First-principles data

Compound; System; Method; Remark; Binding energy of occupied level 2, counted from the highest, with levels of like energy grouped [eV]; Binding energy of occupied level 3, counted from the highest, with levels of like energy grouped [eV]; Binding energy of occupied level 4, counted from the highest, with levels of like energy grouped [eV]; Binding energy of occupied level 5, counted from the highest, with levels of like energy grouped [eV]; Binding energy of occupied level 6, counted from the highest, with levels of like energy grouped [eV]; Binding energy of occupied level 7, counted from the highest, with levels of like energy grouped [eV]
gaseous SbO2Cl; name: chlorodioxoantimony; G0W0@ωB97X-D3(BJ)//ωB97X-D3(BJ); not checked against measurements; 12.0; 12.8; 13.9; 14.0; 14.7; 18.1
gaseous AlPhCl2; name: dichloro(phenyl)aluminium; G0W0@ωB97X-D3(BJ)//ωB97X-D3(BJ); not checked against measurements; 10.9; 11.9; 12.1; 12.5; 12.5; 12.6